Simulation summary

| Formula | System | Method | Remark | Relaxation volume in charge state 0 [Å^3] | Minimum dE_f/dε over defect orientations for biaxial tensile strain in the (001) plane, charge state 0 [meV/%] | Largest (most positive or least negative) strain derivative of the formation energy among defect orientations, (001) biaxial tension, q = 0 [meV/%] | Strain derivative of the defect formation energy for uniaxial stress along [110] (tensile strain positive), charge state 0, minimum over defect orientations [meV/%] | Maximum ∂E_form/∂ε over orientations, uniaxial tension along [110] with lateral relaxation, charge state 0 [meV/%] |
|---|---|---|---|---|---|---|---|---|
| cubic BAs | hydrogen–silicon complex (H(i)–Si(As)), lowest-energy configuration for each charge state | HSE06 | not checked against measurements | 4.4 | -66 | -52 | -58 | -7 |